Calculated properties

## gas-phase reaction Ru(cyclo[CHCHCHCHN])(EtCp) + SiF(OSiH3)3 → Ru(cyclo[CHCHCHCHN])F + Si(OSiH3)3(cyclo[C(CH2CH3)CHCHCHCH]), second reactant: a molecular model of a fluoride; surface modeled: silica
PBE0-D3(BJ)//ωB97X-D3(BJ) results
remark: not checked against measurements; the saddle lies below the separated products
activation enthalpy at 298 K (from separated reactants, singlet path): 275.8 kJ/mol

## the gas-phase oxidative addition Pt(CH2CHCH2)2 + GeH4 → PtH(CH2CHCH2)2(GeH3)
PW6B95-D3(BJ)//ωB97X-D3(BJ) results
remark: the same calculation in ωB97M-V missed its lab check on activation energies
activation enthalpy at 298 K (from separated reactants, singlet path): 35.0 kJ/mol

## the gas-phase oxidative addition Ir(hfac)(CO)2 + NH3 → IrH(hfac)(NH2)(CO)2, hfac: hexafluoroacetylacetonate
PW6B95-D3(BJ)//ωB97X-D3(BJ) results
remark: the same calculation in ωB97M-V missed its lab check on activation energies
activation enthalpy at 298 K (from separated reactants, singlet path): 145.0 kJ/mol

## the gas-phase ligand exchange TaH3Cp2 + AlCl3 → TaH2Cp2Cl + AlHCl2
ωB97M-V//ωB97X-D3(BJ) results
remark: not checked against measurements; the saddle lies below the separated products
activation enthalpy at 298 K (from separated reactants, singlet path): 2.9 kJ/mol

## protonolysis reaction BBr3(g) + (CH3)3CNH2(g) → BBr2NHC(CH3)3(g) + HBr(g)
ωB97M-V//ωB97X-D3(BJ) results
remark: this method missed its lab check on activation energies
activation enthalpy at 298 K (from separated reactants, singlet path): -18.5 kJ/mol

## protonolysis reaction SiCl3CH3(g) + HCl(g) → SiCl4(g) + CH4(g)
PBE0-D3(BJ)//ωB97X-D3(BJ) results
remark: the same calculation in ωB97M-V missed its lab check on activation energies
activation enthalpy at 298 K (from separated reactants, singlet path): 194.8 kJ/mol

## gas-phase protolysis MoO2(acac)2 + (CH3)3CNH2 → MoO2((CH3)3CNH)(acac) + Hacac, Hacac: acetylacetone (enol), acac: acetylacetonate
PW6B95-D3(BJ)//ωB97X-D3(BJ) results
remark: the same calculation in ωB97M-V missed its lab check on activation energies; the saddle lies below the separated products
activation enthalpy at 298 K (from separated reactants, singlet path): 16.0 kJ/mol

## the gas-phase reaction CH3CH2N(CH3)CH3 → HN(CH3)2 + C2H4
r2SCAN+rVV10//PBE0-D3(BJ) results
remark: the same calculation in ωB97M-V missed its lab check on main-group barriers
activation enthalpy at 298 K (one step): 258.5 kJ/mol

## ligand redistribution RuH3(O)F(g) + SiH4(g) → RuH4(O)(g) + SiH3F(g)
r2SCAN-D4//ωB97X-D3(BJ) results
remark: not checked against measurements; a species has a lower, rearranged form
activation enthalpy at 298 K (from separated reactants, singlet path): 8.0 kJ/mol

## ligand redistribution Ti(CH3)Cl3(g) + SiH2Cl2(g) → TiH(CH3)Cl2(g) + SiHCl3(g)
r2SCAN-D4//ωB97X-D3(BJ) results
remark: not checked against measurements
activation enthalpy at 298 K (from separated reactants, singlet path): 115.6 kJ/mol

## ligand redistribution InF3(g) + SiH(CH3)3(g) → InHF2(g) + SiF(CH3)3(g)
CCSD(T)//ωB97X-D3(BJ) results
remark: not checked against measurements; its basis overbinds saddles with such heavy atoms, so the barrier is probably too low
activation enthalpy at 298 K (from separated reactants, singlet path): -28.4 kJ/mol

## the gas-phase abstraction MoH2(EtCp)2 + CH3 → MoH2(cyclo[C(CHCH3)CHCHCHCH])(EtCp) + CH4
ωB97M-V//ωB97X-D3(BJ) results
remark: this method missed its lab check on activation energies
activation enthalpy at 298 K (from separated reactants, doublet path): 37.5 kJ/mol